Calculated properties

DFT-r2SCAN run on amorphous InGaZnO4 (cooled at 3 K/ps), H atom (of a hydroxyl; nearest O at 1.017 and 1.54 Å; its O has Ga at 1.84 Å (which has 4 O), Ga at 1.99 Å (3 O)) at interstitial H (charge -1; as a hydroxyl; nearest metals Ga at 2.4 Å, Ga at 2.4 Å, Zn at 2.5 Å, In at 3.1 Å and In at 3.2 Å) (remark: such values missed their lab check, which had only other elements; a learned potential made the glass; metals trap two of the electrons, and in HSE06 such forms are almost never as stable as charge +1; includes a lasting rearrangement of the glass) finished: quadrupole coupling C_Q of ²H = 0.159 MHz, field-gradient asymmetry η = 0.09